r²SCAN on PBEsol geometries predicts that randomly placed Co atoms on Ti sites in TiSi2 (Fddd) (11.9 per 100 lattice sites, or 36% of the Ti sites) has an electronic density of states at the Fermi energy, N(EF) of 0.36 states/(eV atom). RPBE on rescaled r²SCAN geometries predicts that a free-standing (10-11) slab, 0.74 nm thick, of vanadium disilicide (P6222) (16-layer slab, Si-terminated on both sides, outermost Si–Si interlayer spacing 0.60 Å before relaxation) (remark: functionals differ widely on its moments) has an electronic density of states at the Fermi energy, N(EF) of 0.795 states/(eV atom). GGA-PBEsol predicts that randomly placed Cu atoms on Al sites in Al3Sc (Pm-3m) (12.0 per 100 lattice sites, or 16% of the Al sites) has an electronic density of states at the Fermi energy, N(EF) of 0.35 states/(eV atom). GGA-PBEsol predicts that randomly distributed substitutional Ti on Rh sites in rhodium metal (Fm-3m) (2.9 defects per 100 lattice sites) has an electronic density of states at the Fermi energy, N(EF) of 1.2 states/(eV atom). r²SCAN on PBEsol geometries gives disorder due to antisite defects in iron disilicide (P4/mmm) (S = 0.74, where S = 1 is full order and S = 0 a random alloy, magnetic moments started ferromagnetic) (remark: not fully relaxed; this functional tends to overestimate metals' moments) an electronic density of states at the Fermi energy, N(EF) of 0.31 states/(eV atom) and an E − E_perfect per atom of 0.209 eV atom⁻¹. PBEsol on rescaled r²SCAN geometries predicts that a free-standing (11-20) slab, 0.68 nm thick, of ruthenium metal (P63/mmc) (5-atomic-layer slab, ordered Cl adsorption on the top side at a coverage of 5 × 10¹⁴ atoms/cm²) (remark: functionals differ widely on its moments) has a DOS at EF per conductor atom of 1.45 states/(eV atom). RPBE on rescaled r²SCAN geometries gives a freestanding [110]-oriented nanowire, 1.04 nm in diameter, of tantalum monocarbide (Fm-3m) (modeled as a periodic Ta12C12 cell of 24 atoms) an electronic density of states at the Fermi energy, N(EF) of 0.512 states/(eV atom). r²SCAN on PBEsol geometries predicts that antisite disorder in RuAl (Pm-3m) (long-range order parameter 0.75, where 1 is ordered and 0 random, begun with parallel moments) (remark: this functional tends to overestimate metals' moments) has an electronic density of states at the Fermi energy, N(EF) of 0.42 states/(eV atom) and an E − E_perfect per atom of 0.126 eV atom⁻¹. r²SCAN on PBEsol geometries predicts that randomly placed Cr atoms on Mo sites in Mo (Im-3m) (6.0 per 100 lattice sites, begun with parallel moments) (remark: this functional tends to overestimate metals' moments) has an electronic density of states at the Fermi energy, N(EF) of 0.53 states/(eV atom). r²SCAN gives a free-standing 0.95 nm thick (110) film of ScAl (Pm-3m) (4 atomic layers) an electronic density of states at the Fermi energy, N(EF) of 0.531 states/(eV atom). GGA-PBEsol predicts that non-crystalline Zr3Al (melted and then quenched) (remark: a learned potential made the glass) has a D(EF) of 1.0 states/(eV atom) and an energy above the Pm-3m crystal of 0.187 eV/atom. r²SCAN gives a freestanding [100]-oriented nanowire, 0.48 nm in diameter, of purple gold (Fm-3m) (modeled as a periodic Al4Au2 cell of 6 atoms) (remark: another spin state competes) an electronic density of states at the Fermi energy, N(EF) of 0.471 states/(eV atom).